Computed values

Crystal, Symmetry, System, observed, Functional, Calculated energy gap [eV]
orthorhombic ordered Ta0.5Nb0.5RuCo, "Imm2, no. 44", -1% uniaxial strain along [010], -, DFT (PBEsol), 0.00
zinc-blende AlP, F-43m, -1.5% uniaxial strain along [110], unstrained AlP (F-43m): band gap = 2.45 eV (300 K), HSEsol, 2.08
2H-stannic sulfide, -, -0.8% biaxial strain in the (0001) plane, "unstrained SnS2 (2H, P-3m1): band gap = 2.2 eV (indirect)", HSE06 hybrid DFT, 1.97
Ba2NbSnO6, P4/mmm, -0.8% biaxial strain in the (110) plane, -, revTPSS, 0.00
monoclinic ordered GeS0.25Se0.5Te0.25, "Pm, no. 6", -2.25% uniaxial strain along [010], -, GW (G₀W₀@PBE), 0.71
monoclinic FeMn2O3, "P2/m, no. 10", -, -, DFT (PBE), 0.00
rhombohedral AlBNP, "R3m, no. 160", +1% biaxial strain in the (0001) plane, -, GW (G₀W₀@PBE), 1.79
YAlS3, R-3c, at 2.5 GPa, -, HSE06 hybrid DFT, 2.28